Simulation summary

With RPBE on rescaled r2SCAN geometries, we obtain for a free-standing 4.01 nm thick (110) film of Mo (Im-3m) (18 atomic layers) a Fermi-level DOS per atom of 0.668 states/(eV atom). With transition-state theory on PBE0-D3(BJ), we obtain for the gas-phase reaction BiH2(NiPr2) → BiH3 + iPrN=CMe2 (remark: not checked against measurements) a log10 of the HPL rate constant k∞ in s⁻¹ at 200 °C of -11.6, a log10 of the HPL rate constant k∞ in s⁻¹ at 300 °C of -7.2 and a log10 of the HPL rate constant k∞ in s⁻¹ at 400 °C of -4.1. With ωB97M-V/SMD//B3LYP-D4, we obtain for the second transition state in the aqueous cleavage of the Si-N bond of Si(NH2)3-NHSiH3 (a cluster model of silicon nitride) by H3PO4 with H3O⁺ (3 further explicit waters, etchant at 1 mol/L, its parts already together, associative path; at this point: H transfer) a Wiberg bond index of the Si–N bond to the leaving group of 0.84, an IAO charge on the central Si atom of 1.77 e and an IAO charge q(N) of the leaving atom of -1.17 e. Calculations on gaseous MnH2⁺ (quintet, rearranged, cation of: manganese dihydride) with ωB97X-D3(BJ) yield a harmonic normal-mode frequency no. 1 of 3 counted from the lowest of 884 1/cm, a harmonic normal-mode frequency no. 2 of 3 counted from the lowest of 1386 1/cm and a harmonic normal-mode frequency no. 3 of 3 counted from the lowest of 3261 1/cm.